Computed values

CH<sub>2</sub>CH(ads) → CH<sub>2</sub>(ads) + CH(ads) on η2-phase CuAl(001), Al/Cu-terminated, Miller indices referred to axes b < c < a
functional: r2SCAN+rVV10//rev-vdW-DF2
remark: not checked against measurements
Δ<sub>r</sub>E for separately adsorbed species: -0.12 eV

the reaction TiF4* + Si* → TiF3* + SiF* on Si/Ti-terminated Ti5Si3(0001)
functional: RPBE//rev-vdW-DF2
remark: this method puts whole depositions too far uphill; the program warned about an electronic state
Δ<sub>r</sub>E for separately adsorbed species: -0.23 eV

a-SiOC (9 at.% C, H-free, Si<sub>42</sub>C<sub>10</sub>O<sub>64</sub> supercell), reaction Si-C + H2S → Si-SH + H-C of one molecule with one Si-C bond, for a single site chosen for its low-energy transition state, bond length 1.94 Å, the Si under attack bound to 3 O and 1 C and the departing C to 4 Si, Si–C–Si angles to the bond 106°, 110° and 114°
functional: rev-vdW-DF2 on r2SCAN+rVV10 geometries
remark: the same calculation in r2SCAN+rVV10 missed its lab check on reaction energies; the glass is a bond-switching model
ΔE<sub>rxn</sub> (vs. free molecule + empty glass, negative = favourable): -0.04 eV

AlClF(a) → AlF(a) + Cl(a) on RuAl(110)-Al/Ru
functional: optB88-vdW//rev-vdW-DF2
remark: this method puts whole depositions too far uphill
Δ<sub>r</sub>E for separately adsorbed species: -0.10 eV